S trapped at a vacancy of W in WC (P-6m2) (S next to 2 C) was studied in PBEsol on rescaled r²SCAN geometries (remark: not checked against measurements), where its ZPE-uncorrected E_bind(S_i–vacancy) with attraction taken as positive equals 5.82 eV and its S–vacancy binding energy (relative to interstitial S, positive for attraction, with r2SCAN ZPE correction) equals 5.85 eV.
S bound to a monovacancy in Ta (Im3̄m, no. 229) (sulfur with 5 Ta in its first coordination shell) was studied in r2SCAN (remark: not checked against measurements), where its ZPE-uncorrected E_bind(S_i–vacancy) with attraction taken as positive equals 2.56 eV and its Eb of interstitial S to the vacancy (with ZPE, Eb > 0 for attraction) equals 2.60 eV.
S at a vacancy trap on the Si sublattice of ZrSi₂ (Cmcm, no. 63) (minimum-energy V_Si site, local environment of S: 8 Si, 4 Zr) was studied in r2SCAN (remark: not checked against measurements; includes the vacancy's move to another kind of site), where its ZPE-uncorrected E_bind(S_i–vacancy) with attraction taken as positive equals 3.66 eV and its Eb of interstitial S to the vacancy (with ZPE, Eb > 0 for attraction) equals 3.67 eV.